Simulation summary

| formula | symmetry | case | theory | remark | result |
|---|---|---|---|---|---|
| LaSbS | Pmmn | on the lattice of LaAsS | PBEsol | doubtful | refractive index at 589 nm 2.496; extinction coefficient at 589 nm 1.947 |
| MnLi2SiSe4 | I-42m, No. 121 | - | HSE06 | - | largest spin moment on one atom 4.459 μB |
| Al4NiCoO8 | F-43m, No. 216 | - | HLE17 | not the ground state | density of states within about 0.4 eV of the Fermi level 0.256 states/eV per atom; spin polarisation near the Fermi level -100 %; largest spin moment on one atom 2.623 μB |
| Ag2CsPS4 | I-42m, No. 121 | - | LDA | doubtful: it includes the strain energy of another functional's geometry | formation energy -0.54 eV/atom |